Simulation summary

Q: What does DFT (r2SCAN) give for Al4CuGa (space group C2/m)?
A: The small-sphere absorption in water over the 400–700 nm range is 4.9 μm²/μm³ and the small-sphere absorption in water over the 700–1350 nm range is 1.3 μm²/μm³.

Q: What does DFT (r2SCAN) give for Co3Mn4Rh (space group I4/mmm)?
A: The maximum ρλ over the transport axes is 11.7 ×10⁻¹⁶ Ω m² and the spin polarisation of the current is 61 %.

Q: What does DFT (r2SCAN) give for La4NiPd (space group P4/mcc)?
A: The formation energy is -0.32 eV/atom.

Q: What does r2SCAN+U shifted to the HSE06 gap give for Ca2CrNbO6 (space group Fm-3m)?
A: The optical absorption edge at 10 μm⁻¹ (direct transitions only) is 4.34 eV, the direct optical absorption coefficient α at λ = 589 nm is 0.00 per μm and the ideal solar cell efficiency for a 0.5 μm thick absorber with direct absorption only is 0.1 %.